According to r2SCAN+rVV10, a Pd_Ge center in rhombohedral germanium telluride (remark: the spin is unsure; this charge state isn't settled) has a local magnetic moment on the Pd atom in charge state -1, within its PAW sphere of 0.33 μB.

According to HSE06 on r2SCAN geometries, an O atom (bonded to 3 In; 3.45 Å from the defect) at an O vacancy (charge 0; the missing O was bonded to 3 In; nearest metals In at 1.5 Å, In at 1.9 Å, In at 2.6 Å, In at 3.0 Å and In at 3.5 Å) in amorphous multicomponent oxide with In, Ga and Zn cations in a mole ratio of 10:1:1 (remark: such values missed their lab check; a learned potential made the glass) has a ¹⁷O quadrupolar coupling constant C_Q of 5.28 MHz.

According to ωB97M-V/SMD//B3LYP-D4, the acidic hydrolysis of Ge(OH)₃-Cl with H₃O⁺ in aqueous solution (Ge–Cl bond scission) (3 further explicit waters, etchant at 1 mol/L, associative path) (remark: this method missed its lab check; probably too high, as the hydronium must stay beside the bond) has a complexation free energy at 25 °C (reactant complex minus separated reactants) of 31.9 kJ mol⁻¹, a Gibbs free energy of the first transition state (Ge-O bond formation) relative to the separated reactants at 25 °C of 45.8 kJ mol⁻¹, a free-energy difference at 25 °C (first intermediate, an adduct, minus separated reactants) of 42.5 kJ mol⁻¹, a free energy of intermediate 2 (an adduct) with respect to the isolated reactants at 25 °C of 71.5 kJ mol⁻¹, a ΔG‡ for Ge-Cl bond cleavage via TS3 measured from the separated reactants at 25 °C of 77.4 kJ mol⁻¹ and a free energy of the product complex with respect to the isolated reactants at 25 °C of 54.7 kJ mol⁻¹.

At the rev-vdW-DF2 level, Ta substituting for one Nb atom at a depth of 4.1 Å in Si-terminated NbSi₂(10-12) (remark: this method missed its lab check on pure metals) shows a substitution energy E_sub (Ta on the Nb site, elemental solid reference states) of 0.22 eV.

According to RPBE//rev-vdW-DF2, loss of one I atom from adsorbed Al(CH₃)₂ClI to the surface, forming Al(CH₃)₂Cl* and I*, on Al-terminated Al₃Ta(110) (remark: an earlier saddle may be higher; only an estimate, as no saddle converged) has an intrinsic activation energy of the surface step, from the adsorbed reactant of 0.39 eV.

According to optB88-vdW//r2SCAN+rVV10, bis(2,4-dimethylpentadienyl)ruthenium adsorbed on amorphous Si3N4 with 4.3 NH2 and 4.3 NH per nm² (1.16 nm² cell) (remark: not checked against measurements; one patch of a glass that a learned potential made; the slab has a lower form) has a molecular ΔE_ads (negative for binding) of -1.03 eV.

According to PBEsol on r2SCAN geometries, interstitial Sb in amorphous Ta₃₆Si₁₄N₅₀ (relaxed from the largest voids, mean over sites) (remark: the same calculation in r2SCAN missed its lab check; a learned potential made the glass; the glass settled further at some sites; other atoms move most in some hops; single hops understate the barrier to diffusion) has a lowest hopping barrier (single jump) of 1.70 eV and a transition-state solution energy for the easiest hop, relative to bulk antimony of 3.29 eV.

At the PBE0-D3(BJ) on r2SCAN+rVV10 geometries level, one N2 molecule in organosilicate glass (SiCOH) in porous form (methyl:Si = 2:3, cell formula Si₂₇C₁₈O₄₅H₅₄) (remark: not checked against measurements; the glass is a bond-switching model) shows an E_sol (most stable site, vs. free gas, < 0 if bound, median of 5 cells) of -0.21 eV.

At the r2SCAN+rVV10 level, the band of the bend of OH bonded to Si (mixed with the Si-O stretch of OH bonded to Si; one mode per cell) at the reacting site before the step O-H* + (O)2HfCl2* → (O)3HfCl* + HCl (earlier: HfCl4 binds at O-H and loses Cl as HCl, then the grafted group loses Cl as HCl to another O-H) on amorphous SiO₂ with 4.1 OH/nm² (1.5 nm² cell) (remark: such values missed their lab check in r2SCAN+rVV10; one small patch, and a learned potential made the glass) shows an ω_harm of 898 cm-1.

At the ωB97M-V//ωB97X-D3(BJ) level, the gas-phase dissociative ionization e⁻ + Ga(dmae) → Ga⁺ + dmae + 2 e⁻ (dmae: 2-dimethylaminoethoxo) (remark: not checked against measurements) shows a thermodynamic threshold energy at 0 K of 10.30 eV.

According to r2SCAN+rVV10//rev-vdW-DF2, Si-precovered Mo(321) (16.2 Si per nm²) with adsorbed MoCl (1.11 nm² cell) (remark: the same calculation in rev-vdW-DF2 missed its lab check on clean surfaces) has an energy of formation from Mo(s), HCl(g) and H₂(g) of -1.44 eV.

At the r2SCAN+rVV10 + harmonic transition-state theory on rescaled rev-vdW-DF2 geometries and vibrations level, inward diffusion of H at the W(110) surface (1.8 H atoms/nm², from its most stable site up to 2.15 Å deep to that 2.15 to 4.3 Å deep, no tunneling) shows a log₁₀ k (T = 200 °C, k in s⁻¹) of 9.0, a log₁₀ k (T = 300 °C, k in s⁻¹) of 9.8 and a log₁₀ k (T = 400 °C, k in s⁻¹) of 10.3.

At the HSE06 on r2SCAN+rVV10 geometries level, zinc and titanium co-doped AlN, rocksalt phase, at 4.17% and 4.17% of the cation sites, respectively (stress-free, one quasi-random Al44Zn2Ti2N48 cell) (remark: this method missed its lab check) shows a theoretical band-gap energy (counting any defect levels) of 2.9 eV.

According to ωB97X-D3(BJ), gaseous MoCpH(CO)2⁺ (doublet, cation of: dicarbonyl(cyclopentadienyl)hydridomolybdenum) has a smallest molybdenum–carbon internuclear separation (central atom to ligand) of 2.064 angstrom, a longest Mo(center)–C(ligand) distance of 2.318 angstrom, a Mo–H distance (center to ligand) of 1.658 angstrom, a C–Mo–C angle of 93 degrees, an angle between the Mo–C bond and the Mo–Cp centroid vector of 130 degrees and a C–Mo–H valence angle of 71 degrees.

According to r2SCAN on HSE06 geometries, a V_In center in InGaZnO₄ (IGZO) [P2/m] (Ga and Zn ordered in rows, charge -1, spin 1, on the In site with 6 O at a mean 2.19 Å, about C2h symmetry, nucleus: Ga with 5 O at 1.87 to 2.17 Å, 3.7 Å from the atom with the most spin, mean of 4 alike) (remark: this charge is never the stable one; the isotropic part lacks core polarization; in a test radical the isotropic part was over 25% off the all-electron value) has a ⁶⁹Ga isotropic hyperfine coupling of -3.39 MHz and an anisotropic part (A∥ − a_iso)/2 of the ⁶⁹Ga hyperfine interaction of 0.17 MHz.

At the r2SCAN with HSE06 band edges level, a Crᵢ center in zincblende boron phosphide [F-43m] (remark: a lower state may be missing; less sure for a partly filled d or f shell; a charge may not be stable; an unsure finite-size correction) shows a (+2/+1) thermodynamic transition level above the valence band edge of 0.10 eV and a (+2/+1) thermodynamic transition level below the conduction band edge of 1.87 eV.

At the LAK on r2SCAN geometries level, an O atom (bonded to 1 In, 1 Ga and 1 Zn at 1.82 to 2.21 Å) in amorphous multicomponent oxide with In, Ga and Zn cations in a mole ratio of 1:1:2 (defect-free, quenched sample 6) (remark: such values missed their lab check; a learned potential made the glass) shows a ¹⁷O quadrupolar coupling constant C_Q of 4.73 MHz.

At the DD-PBE0 on HSE06 geometries level, a Hfᵢ center in monoclinic hafnium oxide [P2₁/c] (charge -1, spin 1/2, about C1 symmetry, nucleus: Hf with 7 O at 2.12 to 2.28 Å and 1 Hf at 2.65 Å, 2.65 Å from the atom with the most spin) shows a net spin within the atom's Voronoi cell of 0.225 electrons.

At the DD-r2SCAN + one-dimensional multiphonon theory with HSE06 coupling level, a Pd_Si center in 4H-silicon carbide (on the hexagonal site of Si, net spin 2 μB at charge 0 and 3 μB at charge -1) (remark: other routes probably dominate; such values missed their lab check badly, and real capture can be far faster) shows a σ_n(T = 300 K) for direct multiphonon capture of an electron at a defect of charge 0 of 1.3e-24 cm².

According to PBEsol ΔSCF on r2SCAN+rVV10 geometries, a surface Cl atom (bonded to Ti; level with the surface's top heavy atom; one of 3 alike) of chlorinated rutile TiO2(110), with 2.6 terminal Cl and 2.6 bridging Cl per nm² (remark: its lab check passed, but had no case like this) has a Cl 2p3/2 core ionization energy (vacuum-level reference, calibrated using one measured peak) of 204.11 eV.

At the rev-vdW-DF2//r2SCAN+rVV10 level, the reaction MoOF4 → MoOF3* + F* at a full inhibitor layer of aniline (bound by aniline → C6H6N* + ½ H2; 4.5 per nm²) on TiN(100) (clean surface) (1.78 nm² cell) (remark: not checked against measurements; the inhibitors move aside, over an unknown barrier; the top may be a constrained point on the way into the layer) shows an E_TS − E(separated reactants) of 0.69 eV and a transition-state energy difference between the inhibited and uninhibited surfaces (inhibited − uninhibited, each at its best site) of 3.94 eV.

According to r2SCAN+rVV10, one H2O molecule in amorphous SiOₓ with x = 1.75 (modelled as Si40O70) (at one cell's bottleneck, in a ring of 7 Si and 5 O atoms, centred 1.97 Å from the nearest atom of the undisturbed glass, closest contact H to O 2.16 Å, at the transition state) (remark: the glass is a bond-switching model) has an ω_harm of the guest (highest mode, fixed host) of 3830 cm-1, a 2nd highest harmonic vibrational wavenumber of the guest in the rigid glass of 3740 cm-1, a 3rd highest harmonic vibrational wavenumber of the guest in the rigid glass of 1620 cm-1, an ω_harm of the guest (4th highest mode, fixed host) of 470 cm-1, an ω_harm of the guest (5th highest mode, fixed host) of 390 cm-1 and an ω_harm of the guest (6th highest mode, fixed host) of 370 cm-1.

According to CCSD(T)//ωB97X-D3(BJ), the gas-phase dissociative ionization e⁻ + LaMeCl2 → LaMeCl + Cl⁺ + 2 e⁻ (remark: not checked against measurements) has a thermodynamic threshold energy at 0 K of 18.16 eV.

According to LAK, Lu₃Cu₄Si₄ (lutetium copper silicide) [Immm] (r2SCAN structure, axes a < b < c) has a ⟨v_F⟩ of 6.37 ×10⁵ m/s.

According to r2SCAN+rVV10 on rescaled rev-vdW-DF2 geometries, Co in place of one Ru atom 2.1 Å below the Ru(0001) surface (remark: the same calculation in rev-vdW-DF2 missed its lab check on pure metals; its moment differs between functionals, so its structure may too; reference state: a lower magnetic state may have been missed) has a segregation energy ΔE_seg referenced to a like site 4.2 Å beneath the surface (negative values favour this site) of -0.16 eV.

According to r2SCAN-D4//PBE0-D3(BJ), the gas-phase reaction [InH2Br]2 → 2 InH2Br (remark: not checked against measurements) has a dissociation enthalpy (T = 298 K) of 124.0 kJ mol⁻¹.

According to transition-state theory on optB88-vdW//r2SCAN+rVV10 (no better than guessing on published processes), the initial uptake of MoO2Cl2 after the inhibitor methanesulfonic acid (100 Pa; a full layer wherever it stays) on bare Mo(110) versus amorphous SiO2 with 4.1 OH per nm² (precursor at 10 Pa) (remark: r2SCAN+rVV10 missed its lab check on sticking probabilities; first steps on ideal surfaces, not a film's selectivity; one patch of a glass that a learned potential made; the limits are for a further step that takes 1 s or no time; the slab has a lower form; this approach missed its lab check on selectivity; uptake on Mo(110) is rough) has a log10 uptake-rate ratio, Mo(110) over SiO₂, at 250 °C (lower bound) of -1.2 and an upper limit of the log10 uptake-rate ratio Mo(110)/SiO₂ at 250 °C of 8.8.

According to r²SCAN, an In atom (bonded to 6 O; 2.70 Å from the defect) at interstitial H (charge +1; as a hydroxyl; nearest metals In at 2.7 Å, In at 2.7 Å, In at 2.8 Å, In at 3.2 Å and Ga at 3.4 Å) in amorphous multicomponent oxide with In, Ga and Zn cations in a mole ratio of 2:1:1 (remark: such values missed their lab check, which had only other elements; a learned potential made the glass) has a ¹¹⁵In quadrupolar coupling constant C_Q of 140 MHz and a quadrupolar asymmetry parameter η_Q of 0.76.

At the HSE06 on r2SCAN geometries level, a Ga atom (neighbours O at 1.81, 1.86, 1.89 and 1.90 Å; nearest metal Ga at 2.74 Å; 3.11 Å from the defect) at an O vacancy (charge +1; the missing O was bonded to 3 Ga; nearest metals Ga at 1.7 Å, Ga at 1.8 Å, Ga at 2.1 Å, Ga at 3.1 Å and Ga at 3.1 Å) in non-crystalline Ga₂O₃ (remark: a learned potential made the glass; this form is never the stable one in HSE06) shows a l = 0 component of the spin population in the atom's PAW augmentation sphere of 0.006 electrons, a n_p↑ − n_p↓ within the atomic PAW sphere of 0.005 electrons and a d contribution to the atomic spin moment inside the PAW sphere of 0.001 electrons.

At the r2SCAN+rVV10 level, wurtzite Zn₀.₆₇Mg₀.₃₃O with 4.17% Sr on the cation sublattice (stress-free, one quasi-random Zn30Mg16Sr2O48 cell, single domain) (remark: not checked against measurements) shows a piezoelectric stress constant e33 of 1.51 C/m2, a piezoelectric stress constant e31 of -0.65 C/m2, a piezoelectric stress constant e15 of -0.48 C/m2 and a substrate-clamped piezoelectric coefficient (e31,f) of -1.54 C/m2.

According to PBE0-D3(BJ), the gas-phase reaction AlMe3(NCMe) → AlMe3 + MeCN (NCMe: acetonitrile) has an Al-N internuclear distance to the outgoing ligand in the undissociated reactant of 2.058 angstrom, a total Wiberg-Mayer bond index to the leaving ligand of 0.42, an inverse compliance constant of the breaking bond of 79 N/m, an atoms-in-molecules (AIM) charge on the leaving ligand in the reactant of -0.01 e and an electronic dissociation energy to unrelaxed fragments of 94 kJ mol⁻¹.

At the PBEsol level, pseudomorphic Mo/Nb(110) (remark: the same calculation in r2SCAN+rVV10 missed its lab check on wetting) shows an energy per atom to add ML 1, referenced to strain-free bulk metal (negative if wetting) of 0.30 eV, an energy per atom to add ML 2, referenced to strain-free bulk metal of 0.05 eV, an energy per atom to add ML 3, referenced to strain-free bulk metal of 0.08 eV, a Δγ for the first monolayer, bulk-metal reference of 0.63 J/m², a monolayer binding energy per adatom, relative to atoms in vacuum, for the first ML (> 0 if bound) of 6.82 eV and an energy per film atom to move the first monolayer from on top of the substrate to just below its top layer of -0.36 eV.